We ran transition-state theory on r2SCAN+rVV10 on a single W adatom on Cu(111) with Ru in a quarter of its top layer (remark: not checked against measurements; the adatom is metastable, as it's lower once it enters or rearranges the surface; the slab's magnetism may be an artefact; the added element's arrangement is assumed; the prefactor is assumed, and may be tenfold off) and found that its rate per path of hopping in the easiest direction (25 °C) is 6600 s⁻¹, its rate per path of hopping in the easiest direction (100 °C) is 520000 s⁻¹, its rate per path of hopping in the easiest direction (250 °C) is 8.4e+07 s⁻¹ and its rate per path of hopping in the easiest direction (400 °C) is 1.5e+09 s⁻¹. When a V adatom on Ir(100) is calculated with transition-state theory on PBEsol with r2SCAN+rVV10's prefactor (remark: the same calculation in r2SCAN+rVV10 missed its lab check on barriers), the rate per path of hopping in the easiest direction (25 °C) is 2.4e-06 s⁻¹, the rate per path of hopping in the easiest direction (100 °C) is 0.012 s⁻¹, the rate per path of hopping in the easiest direction (250 °C) is 190 s⁻¹ and the rate per path of hopping in the easiest direction (400 °C) is 41000 s⁻¹.